DFT-r2SCAN run on CoS (P63mc) finished: theoretical least direct gap = 0.54 eV